Compound  Symmetry  System  Theory  Change of the net moment by a vacancy [μB]
monoclinic intermetallic Ta3Ru8Sn5  Cm, no. 8  neutral Ru vacancy  r²SCAN  0.00
tetragonal tantalum silicide (Ta49Si23)  P422, no. 89  neutral Ta vacancy  r²SCAN  0.00
rhombohedral magnesium zinc aluminum oxide (MgZn4Al10O20)  R3m, no. 160  neutral O vacancy  r²SCAN  0.00
scheelite-type WBaO4  I41/a, no. 88  neutral O vacancy  r²SCAN  0.00
cubic barium iridium oxide (Ba4Ir6O19)  I23, no. 197  neutral O vacancy  r²SCAN  0.00
tetragonal LaSr6Ba2AsS8  P42/mnm, no. 136  neutral S vacancy  r2SCAN+rVV10  0.96
Ir3OsSb3Te2S3  R3  neutral Sb vacancy  r2SCAN+rVV10  1
trigonal scandium beryllium aluminum carbide (ScBeAlC2)  P3m1, no. 156  neutral Be vacancy  r²SCAN  0.00